Relaxed structures from a DFT study of N substituting for O at the (-111) twin boundary in monoclinic HfO2

They can include metastable forms and reference structures, such as a clean host or a free molecule. Learned potentials proposed many of the starting structures, and made any amorphous part.

A periodic cell (Hf120NO239, charge -1), relaxed in r2SCAN:
360
Lattice="10.2331 -6.5272 0 9.9524 6.5272 0 3.0351 1.2752 31.4417" pbc="T T T"
O 1.643 0.703 0.033
O 8.366 0.701 0.031
O 15.098 0.702 0.028
O 10.009 -2.739 0.256
O 6.506 3.793 0.255
O 13.236 3.791 0.254
O 6.258 -0.586 0.447
Hf 9.943 -4.948 0.52
O 12.988 -0.579 0.45
Hf 6.425 1.579 0.533
Hf 13.162 1.58 0.518
O 9.485 5.947 0.453
Hf 8.268 -1.385 0.727
Hf 14.999 -1.386 0.731
Hf 11.495 5.144 0.732
Hf 5.057 -2.076 1.133
Hf 11.785 -2.074 1.129
Hf 8.282 4.453 1.135
O 6.978 -2.948 1.215
O 13.707 -2.94 1.222
Hf 9.982 1.542 1.242
Hf 16.713 1.539 1.243
O 10.205 3.583 1.219
Hf 3.273 1.543 1.262
O 3.471 -0.624 1.574
O 10.196 -0.618 1.561
O 16.929 -0.619 1.569
O 11.511 -4.093 1.821
O 8.008 2.436 1.815
O 14.73 2.428 1.818
O 8.725 -4.905 2.137
O 5.219 1.608 2.136
O 11.948 1.622 2.136
O 7.997 -0.948 2.777
O 14.722 -0.925 2.776
O 11.215 5.592 2.778
O 5.223 -1.78 3.161
O 11.932 -1.756 3.157
O 8.445 4.763 3.165
O 3.021 1.329 3.429
O 9.753 1.329 3.404
O 16.482 1.335 3.406
Hf 3.209 -0.852 3.702
Hf 9.929 -0.855 3.693
Hf 16.658 -0.858 3.699
O 9.773 -2.896 3.817
O 6.276 3.635 3.795
O 13 3.633 3.816
Hf 11.721 -3.81 3.973
Hf 8.214 2.713 3.975
Hf 14.948 2.714 3.974
Hf 8.483 -4.457 4.146
Hf 11.705 2.076 4.143
Hf 4.977 2.089 4.221
O 10.424 -5.346 4.305
O 6.94 1.175 4.287
O 13.649 1.191 4.308
Hf 6.734 -0.845 4.399
Hf 13.459 -0.846 4.393
Hf 9.961 5.678 4.397
O 6.971 -3.041 4.709
O 13.666 -3.008 4.672
O 10.196 3.486 4.701
O 4.749 0.008 4.895
O 11.473 0.047 4.904
O 18.199 0.045 4.906
O 8.667 -0.745 5.287
O 15.386 -0.729 5.282
O 11.879 5.781 5.284
O 11.521 -3.381 5.959
O 8.022 3.169 5.958
O 14.746 3.16 5.962
O 8.719 -4.182 6.33
O 11.942 2.347 6.329
N 5.187 2.355 6.33
O 6.504 -1.068 6.542
O 13.224 -1.068 6.536
O 9.711 5.448 6.544
Hf 13.504 -3.281 6.836
Hf 6.735 -3.26 6.854
Hf 9.942 3.255 6.861
O 2.99 1.215 7.017
O 9.769 1.217 6.97
O 16.495 1.233 6.983
Hf 11.716 0.33 7.101
Hf 18.432 0.325 7.105
Hf 4.986 0.382 7.089
Hf 1.739 -0.34 7.295
Hf 8.468 -0.335 7.294
Hf 15.194 -0.328 7.291
O 3.665 -1.229 7.406
O 10.42 -1.226 7.424
O 17.132 -1.222 7.41
Hf 10.246 -3.265 7.542
Hf 6.672 3.248 7.518
Hf 13.446 3.283 7.542
O 10.451 -5.459 7.863
O 6.979 1.064 7.879
O 13.685 1.076 7.859
O 8.243 -2.347 8.073
O 14.946 -2.297 8.11
O 11.451 4.169 8.083
O 12.171 -3.168 8.446
O 8.669 3.348 8.444
O 15.388 3.375 8.437
O 4.791 0.724 9.122
O 11.518 0.743 9.11
O 18.241 0.735 9.115
O 1.97 -0.052 9.505
O 8.714 -0.053 9.5
O 15.432 -0.028 9.503
O 9.985 -3.49 9.697
O 6.47 3.034 9.694
O 13.212 3.043 9.694
Hf 6.714 0.846 9.999
Hf 20.169 0.845 10
Hf 13.444 0.852 10
O 6.534 -1.187 10.102
O 13.253 -1.175 10.11
O 9.746 5.341 10.096
Hf 8.48 -2.074 10.256
Hf 15.204 -2.069 10.25
Hf 11.694 4.453 10.257
Hf 11.966 -2.716 10.416
Hf 8.449 3.808 10.409
Hf 15.185 3.817 10.424
O 13.911 -3.63 10.591
O 10.402 2.895 10.592
O 17.132 2.895 10.581
Hf 3.521 0.855 10.695
Hf 10.249 0.855 10.698
Hf 16.973 0.858 10.701
O 10.432 -1.333 10.994
O 17.154 -1.331 10.989
O 13.651 5.194 10.996
O 11.738 -4.758 11.231
O 8.233 1.768 11.229
O 14.96 1.777 11.236
O 5.455 0.936 11.623
O 12.184 0.945 11.619
O 18.913 0.939 11.62
O 8.236 -1.627 12.264
O 14.961 -1.619 12.267
O 11.455 4.905 12.265
O 12.178 -2.434 12.586
O 8.67 4.095 12.58
O 15.403 4.097 12.582
O 3.251 0.62 12.829
O 9.98 0.62 12.828
O 16.708 0.622 12.83
O 9.979 -3.583 13.18
Hf 10.199 -1.542 13.156
Hf 16.923 -1.541 13.154
O 6.473 2.945 13.18
O 13.202 2.948 13.182
Hf 13.419 4.989 13.157
Hf 11.901 -4.454 13.261
Hf 8.395 2.076 13.26
Hf 15.123 2.077 13.268
Hf 5.181 1.386 13.668
Hf 11.91 1.387 13.668
Hf 18.64 1.386 13.669
Hf 7.02 -1.579 13.881
Hf 13.746 -1.58 13.881
O 7.192 0.581 13.942
O 13.919 0.582 13.943
O 20.648 0.581 13.942
Hf 10.239 4.946 13.88
O 13.673 -3.793 14.146
O 10.167 2.735 14.144
O 16.899 2.737 14.144
O 5.083 -0.701 14.371
O 11.812 -0.699 14.37
O 18.539 -0.701 14.37
O 8.928 -1.326 14.73
O 15.656 -1.326 14.731
O 12.149 5.202 14.73
O 5.333 2.231 15.535
O 12.06 2.231 15.534
O 18.79 2.231 15.535
O 11.592 -3.282 15.771
O 8.087 3.244 15.77
O 14.816 3.241 15.766
O 6.963 -1.937 16.076
O 13.692 -1.937 16.077
O 10.187 4.589 16.076
O 3.538 0.36 16.208
O 10.267 0.36 16.208
O 16.995 0.36 16.208
Hf 13.618 -4.093 16.355
Hf 10.113 2.434 16.355
Hf 16.843 2.434 16.355
Hf 5.008 -1.132 16.521
Hf 11.736 -1.133 16.521
Hf 18.464 -1.133 16.521
Hf 8.436 -0.542 16.729
Hf 15.164 -0.542 16.729
Hf 11.659 5.985 16.728
O 6.446 0.32 16.933
O 13.174 0.32 16.933
O 19.903 0.32 16.933
Hf 10.155 -4.138 17.017
Hf 6.65 2.389 17.017
Hf 13.378 2.388 17.016
O 9.875 -1.953 17.321
O 16.604 -1.953 17.321
O 13.1 4.574 17.319
O 12.07 -5.03 17.558
O 8.565 1.498 17.559
O 15.294 1.498 17.559
O 4.615 2.533 17.955
O 11.343 2.533 17.955
O 18.072 2.534 17.956
O 12.077 -1.699 18.5
O 8.573 4.828 18.5
O 15.302 4.827 18.499
O 8.145 -0.849 18.878
O 14.873 -0.849 18.878
O 11.369 5.678 18.877
O 10.343 -3.932 19.18
O 6.839 2.595 19.18
O 13.567 2.595 19.179
Hf 10.118 -1.744 19.45
Hf 16.847 -1.744 19.45
Hf 13.342 4.782 19.449
O 3.597 0.303 19.51
O 10.325 0.303 19.51
O 17.053 0.303 19.51
Hf 11.859 -5.347 19.694
Hf 8.354 1.181 19.694
Hf 15.083 1.181 19.694
Hf 4.864 1.863 19.887
Hf 11.592 1.863 19.887
Hf 18.321 1.863 19.887
O 13.137 -3.799 20.094
Hf 6.623 -1.761 20.105
Hf 13.352 -1.761 20.105
O 9.632 2.728 20.094
O 16.361 2.728 20.094
Hf 9.847 4.766 20.105
O 6.385 0.422 20.424
O 13.114 0.423 20.424
O 19.843 0.422 20.424
O 8.604 -2.644 20.659
O 15.332 -2.644 20.659
O 11.828 3.883 20.658
O 11.414 -1.818 21.017
O 7.909 4.709 21.017
O 14.638 4.709 21.017
O 8.572 0.697 21.682
O 15.3 0.697 21.681
O 11.796 7.224 21.682
O 4.641 1.558 22.058
O 11.369 1.558 22.058
O 18.098 1.558 22.058
O 6.861 -1.546 22.27
O 13.59 -1.546 22.27
O 10.085 4.981 22.27
Hf 6.626 0.642 22.574
Hf 13.354 0.642 22.574
Hf 20.083 0.642 22.574
O 10.325 -3.844 22.655
O 6.82 2.684 22.655
O 13.549 2.684 22.655
Hf 8.369 -2.952 22.839
Hf 15.097 -2.952 22.84
Hf 11.593 3.575 22.839
Hf 11.623 -2.3 23.005
Hf 8.118 4.227 23.005
Hf 14.846 4.227 23.004
O 9.666 -1.408 23.186
O 16.394 -1.408 23.187
O 12.89 5.119 23.186
Hf 3.132 0.634 23.269
Hf 9.86 0.634 23.269
Hf 16.589 0.634 23.269
O 13.13 -3.705 23.572
O 9.625 2.822 23.572
O 16.354 2.822 23.571
O 5.117 -0.282 23.783
O 11.845 -0.282 23.783
O 18.574 -0.282 23.783
O 7.915 0.579 24.16
O 14.643 0.579 24.16
O 21.372 0.578 24.16
O 15.306 -3.435 24.825
O 11.801 3.093 24.825
O 18.53 3.093 24.824
O 11.387 -2.607 25.182
O 7.882 3.92 25.183
O 14.611 3.92 25.182
O 3.372 0.853 25.418
O 10.1 0.853 25.417
O 16.829 0.853 25.417
Hf 13.369 -3.49 25.74
O 6.854 -1.453 25.746
O 13.583 -1.453 25.745
Hf 9.863 3.037 25.739
Hf 16.592 3.037 25.738
O 10.078 5.074 25.747
Hf 11.623 -0.588 25.955
Hf 18.351 -0.588 25.956
Hf 14.846 5.939 25.956
Hf 8.132 0.095 26.15
Hf 14.861 0.095 26.149
Hf 11.356 6.622 26.15
O 6.161 0.972 26.332
O 12.89 0.972 26.33
O 19.619 0.972 26.331
Hf 9.873 -3.508 26.393
Hf 6.368 3.02 26.395
Hf 13.096 3.02 26.394
O 9.648 -1.32 26.662
O 16.376 -1.32 26.662
O 12.872 5.207 26.662
O 11.846 -4.402 26.964
O 8.341 2.125 26.965
O 15.069 2.126 26.964
O 14.642 -3.551 27.344
O 11.138 2.975 27.342
O 17.867 2.976 27.341
O 11.873 -1.259 27.884
O 18.6 -1.257 27.886
O 15.096 5.268 27.886
O 7.922 -0.222 28.282
O 14.649 -0.221 28.281
O 11.146 6.305 28.283
O 10.116 -3.299 28.521
O 6.61 3.229 28.523
O 13.338 3.228 28.522
Hf 9.836 -1.113 28.825
Hf 16.565 -1.112 28.826
Hf 13.061 5.414 28.827
O 3.314 0.956 28.908
O 10.042 0.955 28.908
O 16.769 0.955 28.905
Hf 8.052 1.819 29.117
Hf 14.778 1.818 29.114
Hf 21.509 1.817 29.115
Hf 4.753 2.408 29.327
Hf 11.476 2.409 29.325
Hf 18.208 2.407 29.321
Hf 13.101 -1.159 29.486
Hf 9.597 5.367 29.488
Hf 16.326 5.368 29.487
O 6.221 0.914 29.636
O 12.948 0.914 29.636
O 19.678 0.915 29.633
O 13.03 -3.315 29.766
O 9.522 3.215 29.762
O 16.252 3.212 29.764
O 8.399 -1.969 30.07
O 15.126 -1.961 30.076
O 11.624 4.561 30.074
O 11.155 -0.958 30.304
O 17.883 -0.954 30.307
O 14.379 5.573 30.307
O 7.556 2.605 31.111
O 14.288 2.605 31.11
O 21.019 2.6 31.112

A periodic cell (Hf120NO239, charge -1), relaxed in r2SCAN:
360
Lattice="10.2331 -6.5272 0 9.9524 6.5272 0 3.0351 1.2752 31.4417" pbc="T T T"
O 1.642 0.701 0.031
O 8.37 0.699 0.031
O 15.098 0.701 0.03
O 10.014 -2.735 0.257
O 6.508 3.794 0.255
O 13.235 3.791 0.256
Hf 9.943 -4.946 0.52
O 6.262 -0.582 0.458
O 12.989 -0.581 0.459
Hf 6.435 1.58 0.52
Hf 13.162 1.579 0.52
O 9.486 5.946 0.458
Hf 8.271 -1.387 0.732
Hf 15 -1.386 0.733
Hf 11.494 5.141 0.732
Hf 5.058 -2.077 1.133
Hf 11.786 -2.076 1.141
Hf 8.28 4.454 1.14
O 6.979 -2.947 1.219
O 13.708 -2.945 1.221
Hf 3.258 1.541 1.247
Hf 9.982 1.542 1.245
Hf 16.714 1.538 1.244
O 10.203 3.583 1.22
O 3.473 -0.622 1.571
O 10.201 -0.62 1.573
O 16.931 -0.62 1.572
O 11.511 -4.095 1.821
O 8.003 2.434 1.815
O 14.731 2.43 1.819
O 8.727 -4.905 2.136
O 5.22 1.618 2.134
O 11.946 1.627 2.137
O 7.997 -0.945 2.782
O 14.726 -0.935 2.778
O 11.221 5.589 2.78
O 5.221 -1.777 3.164
O 11.948 -1.767 3.172
O 8.443 4.758 3.17
O 3.027 1.332 3.412
O 9.749 1.333 3.406
O 16.483 1.333 3.405
Hf 3.207 -0.857 3.7
Hf 9.932 -0.855 3.702
Hf 16.659 -0.855 3.706
O 9.779 -2.894 3.808
O 6.27 3.63 3.809
O 13.001 3.632 3.819
Hf 11.731 -3.808 3.991
Hf 8.215 2.716 3.984
Hf 14.948 2.71 3.976
Hf 8.487 -4.453 4.144
Hf 11.701 2.074 4.145
Hf 4.977 2.069 4.15
O 10.435 -5.341 4.305
O 6.928 1.175 4.29
O 13.647 1.187 4.299
Hf 6.736 -0.852 4.401
Hf 13.467 -0.845 4.402
Hf 9.964 5.682 4.401
O 6.969 -3.043 4.707
O 13.711 -3.034 4.707
O 10.196 3.49 4.703
O 4.748 0.028 4.898
O 11.467 0.053 4.9
O 18.211 0.052 4.896
O 8.663 -0.743 5.29
O 15.39 -0.724 5.279
O 11.892 5.792 5.285
O 11.511 -3.348 5.957
O 8.01 3.168 5.955
O 14.744 3.153 5.963
O 8.729 -4.169 6.317
O 5.235 2.297 6.291
O 11.937 2.347 6.328
O 6.495 -1.076 6.542
O 13.201 -1.064 6.522
O 9.73 5.459 6.537
Hf 6.734 -3.283 6.859
Hf 13.508 -3.248 6.882
Hf 9.934 3.265 6.859
O 3.048 1.223 6.99
O 9.76 1.227 6.976
O 16.515 1.229 6.994
Hf 4.986 0.328 7.109
Hf 11.711 0.336 7.106
Hf 18.441 0.34 7.105
Hf 15.194 -0.381 7.312
Hf 1.748 -0.325 7.295
Hf 8.464 -0.33 7.3
O 3.685 -1.232 7.417
O 10.411 -1.216 7.431
O 17.19 -1.215 7.384
Hf 10.237 -3.255 7.54
Hf 13.445 3.26 7.546
Hf 6.676 3.28 7.564
O 10.469 -5.448 7.856
O 6.956 1.068 7.864
O 13.676 1.068 7.858
N 14.993 -2.354 8.07
O 8.238 -2.347 8.071
O 11.461 4.182 8.071
O 12.158 -3.169 8.442
O 8.659 3.38 8.441
O 15.386 3.367 8.438
O 4.793 0.73 9.118
O 11.512 0.746 9.113
O 18.253 0.747 9.116
O 1.981 -0.044 9.494
O 8.707 -0.047 9.496
O 15.431 -0.008 9.505
O 9.984 -3.486 9.699
O 6.514 3.008 9.728
O 13.209 3.042 9.691
Hf 6.721 0.846 10.007
Hf 13.445 0.845 10.001
Hf 20.17 0.85 10.003
O 6.53 -1.19 10.092
O 13.239 -1.174 10.113
O 9.756 5.346 10.094
Hf 15.202 -2.089 10.179
Hf 8.475 -2.076 10.257
Hf 11.696 4.457 10.254
Hf 11.965 -2.712 10.425
Hf 8.458 3.81 10.427
Hf 15.184 3.814 10.426
O 13.903 -3.635 10.605
O 10.407 2.896 10.583
O 17.132 2.895 10.584
Hf 3.521 0.859 10.702
Hf 10.25 0.855 10.707
Hf 16.971 0.852 10.698
O 10.426 -1.329 10.996
O 17.157 -1.329 10.971
O 13.649 5.193 10.994
O 11.734 -4.763 11.235
O 8.247 1.756 11.243
O 14.956 1.78 11.239
O 5.458 0.924 11.624
O 12.183 0.947 11.623
O 18.916 0.935 11.622
O 8.231 -1.621 12.263
O 14.959 -1.607 12.264
O 11.454 4.906 12.262
O 12.17 -2.435 12.585
O 8.668 4.094 12.579
O 15.401 4.099 12.582
O 3.25 0.62 12.83
O 9.983 0.619 12.839
O 16.708 0.624 12.826
Hf 16.905 -1.543 13.138
O 9.974 -3.583 13.18
Hf 10.197 -1.541 13.158
O 6.472 2.94 13.177
O 13.201 2.949 13.185
Hf 13.418 4.988 13.157
Hf 11.897 -4.453 13.264
Hf 8.394 2.075 13.271
Hf 15.121 2.077 13.266
Hf 5.18 1.386 13.669
Hf 11.91 1.386 13.672
Hf 18.636 1.383 13.668
Hf 7.016 -1.579 13.882
Hf 13.754 -1.579 13.867
O 20.646 0.581 13.947
Hf 10.236 4.948 13.879
O 7.191 0.58 13.95
O 13.92 0.586 13.953
O 13.672 -3.793 14.144
O 10.169 2.739 14.144
O 16.895 2.737 14.146
O 5.081 -0.702 14.372
O 11.812 -0.701 14.369
O 18.536 -0.703 14.367
O 8.926 -1.329 14.731
O 15.657 -1.33 14.731
O 12.147 5.202 14.73
O 5.331 2.23 15.535
O 12.058 2.234 15.537
O 18.786 2.23 15.535
O 11.59 -3.285 15.768
O 8.087 3.237 15.765
O 14.815 3.245 15.771
O 6.962 -1.936 16.077
O 13.692 -1.939 16.08
O 10.183 4.59 16.075
O 3.536 0.36 16.208
O 10.265 0.361 16.205
O 16.992 0.361 16.206
Hf 13.616 -4.091 16.353
Hf 10.112 2.435 16.356
Hf 16.84 2.435 16.355
Hf 5.006 -1.131 16.521
Hf 11.737 -1.133 16.517
Hf 18.461 -1.132 16.515
Hf 8.435 -0.542 16.727
Hf 15.161 -0.543 16.725
Hf 11.657 5.985 16.727
O 6.444 0.32 16.937
O 13.172 0.321 16.934
O 19.899 0.32 16.934
Hf 10.152 -4.139 17.015
Hf 6.649 2.388 17.016
Hf 13.377 2.389 17.017
O 9.875 -1.952 17.319
O 16.603 -1.953 17.318
O 13.097 4.575 17.321
O 12.067 -5.029 17.559
O 8.565 1.497 17.561
O 15.292 1.498 17.559
O 4.613 2.533 17.956
O 11.341 2.535 17.957
O 18.07 2.535 17.956
O 12.076 -1.7 18.499
O 8.571 4.826 18.497
O 15.3 4.827 18.5
O 8.144 -0.85 18.878
O 14.873 -0.85 18.877
O 11.367 5.678 18.877
O 10.342 -3.932 19.179
O 6.838 2.595 19.18
O 13.566 2.595 19.18
Hf 10.118 -1.744 19.447
Hf 16.846 -1.744 19.446
Hf 13.34 4.783 19.449
O 3.595 0.303 19.51
O 10.324 0.303 19.511
O 17.053 0.303 19.51
Hf 11.858 -5.346 19.692
Hf 8.353 1.18 19.693
Hf 15.082 1.18 19.692
Hf 4.863 1.864 19.886
Hf 11.591 1.863 19.887
Hf 18.32 1.864 19.886
O 13.136 -3.799 20.095
Hf 6.622 -1.761 20.104
Hf 13.351 -1.761 20.102
O 9.631 2.728 20.096
O 16.36 2.728 20.095
Hf 9.845 4.766 20.102
O 6.385 0.422 20.424
O 13.114 0.422 20.424
O 19.842 0.423 20.424
O 8.603 -2.644 20.659
O 15.332 -2.644 20.659
O 11.827 3.883 20.659
O 11.413 -1.817 21.017
O 18.141 -1.817 21.016
O 14.637 4.71 21.018
O 8.571 0.696 21.682
O 15.3 0.697 21.682
O 11.795 7.224 21.682
O 4.641 1.557 22.058
O 11.369 1.557 22.058
O 18.098 1.557 22.058
O 6.861 -1.547 22.27
O 13.589 -1.547 22.27
O 10.084 4.981 22.27
Hf 6.626 0.641 22.573
Hf 13.354 0.641 22.572
Hf 20.083 0.641 22.572
O 10.325 -3.844 22.655
O 6.82 2.683 22.655
O 13.549 2.683 22.655
Hf 8.369 -2.952 22.837
Hf 15.097 -2.952 22.837
Hf 11.592 3.576 22.837
Hf 11.622 -2.3 23.003
Hf 8.117 4.227 23.002
Hf 14.846 4.227 23.003
O 9.666 -1.408 23.187
O 16.395 -1.408 23.187
O 12.89 5.119 23.187
Hf 3.132 0.634 23.268
Hf 9.86 0.634 23.268
Hf 16.589 0.634 23.268
O 13.13 -3.705 23.572
O 9.625 2.822 23.572
O 16.354 2.822 23.572
O 5.117 -0.283 23.784
O 11.846 -0.283 23.784
O 18.574 -0.283 23.784
O 7.915 0.579 24.16
O 14.643 0.579 24.16
O 21.371 0.579 24.16
O 15.306 -3.434 24.824
O 11.801 3.093 24.824
O 18.53 3.093 24.825
O 11.388 -2.608 25.183
O 7.883 3.919 25.183
O 14.612 3.919 25.183
O 3.372 0.853 25.417
O 10.101 0.853 25.417
O 16.83 0.853 25.417
Hf 13.368 -3.491 25.737
O 6.855 -1.453 25.747
O 13.583 -1.453 25.748
Hf 9.864 3.036 25.737
Hf 16.592 3.036 25.737
O 10.079 5.074 25.748
Hf 11.623 -0.588 25.955
Hf 18.351 -0.588 25.954
Hf 14.847 5.939 25.954
Hf 8.133 0.095 26.148
Hf 14.861 0.095 26.148
Hf 11.356 6.622 26.148
O 6.162 0.972 26.332
O 12.891 0.972 26.332
O 19.619 0.972 26.332
Hf 9.873 -3.507 26.393
Hf 6.369 3.019 26.392
Hf 13.097 3.019 26.392
O 9.649 -1.32 26.663
O 16.377 -1.32 26.662
O 12.872 5.207 26.662
O 11.847 -4.402 26.965
O 8.342 2.124 26.964
O 15.071 2.124 26.964
O 14.643 -3.552 27.342
O 11.138 2.974 27.342
O 17.867 2.976 27.343
O 11.873 -1.258 27.887
O 18.601 -1.258 27.886
O 15.097 5.269 27.886
O 7.922 -0.223 28.283
O 14.651 -0.222 28.283
O 11.146 6.305 28.283
O 10.116 -3.298 28.522
O 6.612 3.228 28.521
O 13.341 3.228 28.521
Hf 9.838 -1.113 28.826
Hf 16.567 -1.113 28.825
Hf 13.061 5.414 28.825
O 3.313 0.955 28.909
O 10.042 0.955 28.909
O 16.771 0.955 28.909
Hf 8.052 1.818 29.113
Hf 14.78 1.818 29.113
Hf 21.509 1.818 29.114
Hf 4.752 2.408 29.321
Hf 11.48 2.408 29.321
Hf 18.208 2.408 29.321
Hf 13.103 -1.159 29.487
Hf 9.598 5.368 29.487
Hf 16.326 5.369 29.487
O 6.221 0.915 29.634
O 12.95 0.916 29.634
O 19.678 0.916 29.634
O 13.029 -3.314 29.766
O 9.524 3.213 29.766
O 16.253 3.213 29.767
O 8.4 -1.965 30.076
O 15.129 -1.969 30.071
O 11.624 4.557 30.071
O 11.157 -0.956 30.308
O 17.883 -0.955 30.307
O 14.379 5.572 30.307
O 7.56 2.602 31.111
O 14.288 2.601 31.113
O 21.02 2.601 31.112
